Computed values

CsBiTe4 [P4/nbm]; r²SCAN+rVV10 (remark: the crystal is unstable); energy release (−ΔE) on reactive uptake of O2 4.03 eV per molecule
lautite (CuAsS) [Pnma]; r2SCAN; energy release (−ΔE) on reactive uptake of O2 4.11 eV per molecule; relative mass taken up as O2 in the first step 10.9 %
Rb2Te3 [Cmc21]; r²SCAN+rVV10; energy release (−ΔE) on reactive uptake of O2 3.82 eV per molecule; relative mass taken up as O2 in the first step 4.3 %
CsGaSn2S6 [P1]; r²SCAN+rVV10 (remark: the crystal is unstable); energy release (−ΔE) on reactive uptake of O2 4.52 eV per molecule
IrAsTe [P213]; r²SCAN+rVV10; energy release (−ΔE) on reactive uptake of O2 2.96 eV per molecule; relative mass taken up as O2 in the first step 10.1 %
BiCoS3 [Pnma]; r²SCAN+rVV10 (remark: the crystal is unstable); energy release (−ΔE) on reactive uptake of O2 4.47 eV per molecule
Pb2P2Se6 [P21/c]; r2SCAN; energy release (−ΔE) on reactive uptake of O2 5.63 eV per molecule; relative mass taken up as O2 in the first step 10.1 %
CsCuSe4 [P21]; r2SCAN (remark: the crystal is unstable); energy release (−ΔE) on reactive uptake of O2 2.84 eV per molecule
SrZn2P2 [P-3m1]; r2SCAN; energy release (−ΔE) on reactive uptake of O2 7.83 eV per molecule; relative mass taken up as O2 in the first step 15.2 %
Li2ZrN2 [P-3m1]; r2SCAN; energy release (−ΔE) on reactive uptake of O2 8.00 eV per molecule; relative mass taken up as O2 in the first step 9.0 %
Tl2SnS3 [C2/m]; r2SCAN; energy release (−ΔE) on reactive uptake of O2 4.07 eV per molecule; relative mass taken up as O2 in the first step 15.4 %